Computed values

With rev-vdW-DF2, we obtain for atomic H adsorbed on Al/Ni-terminated NiAl(110) precovered with 8.5 H per nm² (1.64 nm² cell) a shortest bond from adsorbate H to surface Ni of 1.62 Å and a shortest bond from adsorbate H to surface Al of 1.80 Å.